Computed values

## YMoN2 in Pnma, no. 62
r²SCAN results
volume: 12.0 Å³/atom

## Ni2Se3 in Pbcn
r2SCAN+rVV10 results
volume: 16.7 Å³/atom

## NdCoSiF in P4/nmm, no. 129
r²SCAN results
volume: 15.7 Å³/atom

## As2S9 in R32, no. 155
r2SCAN+rVV10 results
volume: 38.3 Å³/atom